DFT results

Sr3Hg12TeS14 in C2 was studied in HSE06 with spin-orbit coupling, where its CB-edge spin splitting Δc from HSE06 equals 0.000 meV, its HSE06 k-linear spin-splitting coefficient at the CBM equals 0.13 eV Å, its proportion of Rashba-type spin texture at the CB edge calculated with HSE06 equals 35 %, its single-axis share of the spin texture at the conduction band minimum in HSE06 equals 68 %, its overall single-axis fraction of the CBM spin texture (HSE06) equals 68 % and its valley splitting at the valence band maximum (HSE06) equals 0.000 meV. Within HSE06 with spin-orbit coupling, Cd2Si2SbAs3 in C2 is found to have a CB-edge spin splitting Δc from HSE06 of 0.000 meV, a HSE06 k-linear spin-splitting coefficient at the CBM of 0.11 eV Å, a proportion of Rashba-type spin texture at the CB edge calculated with HSE06 of 51 %, a single-axis share of the spin texture at the conduction band minimum in HSE06 of 72 %, an overall single-axis fraction of the CBM spin texture (HSE06) of 72 % and a valley splitting at the valence band maximum (HSE06) of 0.000 meV.